Calculations on the coherent twin boundary on (111) in GaSb (F-43m) (a rotation twin, repeated every 36 Å) with HSE06 on r²SCAN geometries (remark: not checked against measurements) yield a computed band gap of the unfaulted crystal of 0.764 eV.